amorphous carbon-doped silicon oxide (SiCOH) with a methyl/Si molar ratio of unity (represented by Si22C22O33H66), one NO molecule, in the limiting constriction of one cell, whose centre lies 1.61 Å from the nearest atom of the undistorted network, shortest contact 2.47 Å for O···H
functional: rev-vdW-DF2 on r2SCAN+rVV10 geometries
remark: not checked against measurements; the glass is a bond-switching model; the search can miss sites where the gas takes an electron or reacts; what the saddle joins is unconfirmed; a lower path may be missing; the top is approximate, as no saddle converged
bottleneck energy of the easiest permeation path through the glass, relative to the permeant in vacuum: 0.13 eV
E_TS − E_min for diffusion (TS: highest point of the easiest path through the glass, min: lowest-energy site): 0.33 eV

amorphous phase of GeS2, one triplet O2 molecule, in the limiting constriction of one cell, whose centre lies 2.62 Å from the nearest atom of the undistorted network, shortest contact 2.84 Å for O···S
functional: PBE0-D3(BJ) on r2SCAN+rVV10 geometries
remark: not checked against measurements; a learned potential made the glass; the search can miss sites where the gas takes an electron or reacts; the top is approximate, as no saddle converged
bottleneck energy of the easiest permeation path through the glass, relative to the permeant in vacuum: 0.31 eV
E_TS − E_min for diffusion (TS: highest point of the easiest path through the glass, min: lowest-energy site): 0.53 eV